Compound  Functional  Remark  Result  observed
I4/mcm Zr2Si(001) on F-43m YPtSb(100)  r2SCAN+rVV10  -  shortest film–substrate distance 2.70 Å; potential step due to the interface dipole 0.316 eV  -
Pm-3m LaAlO3(110) on top of Fm-3m CeO2(110)  r2SCAN+rVV10  -  W_sep 1.48 J/m^2; shortest film–substrate distance 2.25 Å; potential step due to the interface dipole 1.62 eV  -
I41/amd Zr9S2(101) on R-3 ZnSnF6(01-12)  r2SCAN+rVV10  -  shortest film–substrate distance 2.03 Å; potential step due to the interface dipole -2.37 eV  -
I4_1/a CaZnF4(112) on top of Fm-3m CaF2(111)  r2SCAN+rVV10  -  W_sep 1.20 J/m^2; shortest film–substrate distance 2.01 Å; potential step due to the interface dipole 1.20 eV  -
Nb3Y on top of amorphous Al2O3  r²SCAN  a learned potential made the glass  work function of the separated electrode 2.98 eV; unrelaxed W_sep 3.06 J/m^2  -
P6_3/mmc MoS2(0001)/F-43m ZnSe(110) stack  r2SCAN+rVV10 with HSE06 band edges  -  band offset VBM(film) − VBM(substrate) 0.418 eV; band offset CBM(film) − CBM(substrate) -0.478 eV  -
R-3m Bi(01-12) on top of P2_13 RuSi(100)  r2SCAN+rVV10  this method failed a lab check: work of separation  W_sep 1.84 J/m^2  -
P63mc GaN(10-10) on P63mc ZnO(10-10)  r2SCAN+rVV10 with HSE06 band edges  -  band offset VBM(film) − VBM(substrate) 0.719 eV; band offset CBM(film) − CBM(substrate) 1.40 eV  the interface of GaN with ZnO: valence band offset 0.8 eV (GaN's edge is the higher, (0001) face, after Ar+ sputtering, metallic Ga clusters present); the interface of ZnO with GaN: conduction band offset 0.53 eV (in size, (0001) face, sputtered polycrystalline ZnO on GaN(0001), type II, photoemission)
Pm-3m Pd3Sn(100) on P-421m BaTe3(001)  r2SCAN+rVV10  -  shortest film–substrate distance 2.56 Å; potential step due to the interface dipole 0.0256 eV  -
Pnma BiCuS2(001) on Cmc21 Ag2GeS3(010)  r2SCAN+rVV10 with HSE06 band edges  -  band offset VBM(film) − VBM(substrate) -0.267 eV; band offset CBM(film) − CBM(substrate) -0.686 eV  -
Pt(111) on TiO2-ended BaTiO3(001) (cubic perovskite structure)  r2SCAN+rVV10 with HSE06 band edges  -  Schottky barrier to the conduction band 0.621 eV  -
P6_3/mmc Nb2GaC(0001) on top of P4_2/mnm TaO2(110)  r2SCAN+rVV10  -  W_sep 3.05 J/m^2; shortest film–substrate distance 1.97 Å; work function of the film minus that of the substrate 0.553 eV  -